When LiInMo₃O₈ (P3m1) is calculated with r2SCAN+U, the share of the heat-carrying phonons' scattering that is by four-phonon collisions at 300 K by the Boltzmann equation in r2SCAN+U is 3 %, the lattice thermal conductivity in its best direction at 300 K by the Boltzmann equation in r2SCAN+U is 18.59 W/(m K), the free path beyond which half of the heat is carried at 300 K by the Boltzmann equation in r2SCAN+U is 71.1 nm and the mean lattice thermal conductivity with one isotope of each element at 300 K by the Boltzmann equation in r2SCAN+U is 16.26 W/(m K).